Computed values

crystal; space group; case; theory; remark; result; expt.
S2Ti; P-3m1, No. 164; atomically thin sheet, thickness 1 layer; LDA; -; E_vac − EF 5.98 eV; -
AsB3Ga3Sb5; Cm, No. 8; -; r2SCAN; doubtful: it includes the strain energy of another functional's geometry; E_form 0.17 eV atom⁻¹; -
CNb(0001); P63/mmc, No. 194; 11.1 Å thick; PBE; -; E_vac − EF 3.60 eV; CNb (Fm-3m): work function 3.8 eV
ordered Si0.5Ge0.5(10-10); R-3m, No. 166; 6.9 Å film with H-terminated surfaces; HSE06@PBE; -; ionisation energy 5.25 eV; -
B3Ru2(10-10); P63/mmc, No. 194; 5.0 Å thick; PBEsol; -; surface energy per unit area 2.88 J/m²; -
IrRhAl2; P4/mmm; neutral Ir vacancy, 32-atom cell; PBEsol; -; electronic DOS in a window of about ±0.4 eV centered on the Fermi energy 0.250 states/eV per atom; -
ordered InP0.25As0.5Sb0.25; Pmm2, No. 25; -; PBEsol+D3(BJ); -; E_form -0.09 eV atom⁻¹; -
N2SiZn; P3m1, No. 156; neutral nitrogen monovacancy (next to 3 Si and 1 Zn), 36-site supercell; LDA; doubtful; "net μ_spin per cell 0.102 μB; maximum local spin moment 0.009 μB"; -